First-principles data

HgZnSeTe in P3m1, (11-20) surface, 10.8 Å film; HSE03; electron affinity 4.31 eV
ordered InTe0.5Se0.5, nanosheet; PBE (remark: doubtful); electron affinity 4.20 eV
Ga2AlSb3 in P3m1, (11-20) surface, 8.8 Å film; SCAN; electron affinity 4.00 eV
marcasite-type osmium diphosphide(010), 17.7 Å thin film; r2SCAN; electron affinity 4.87 eV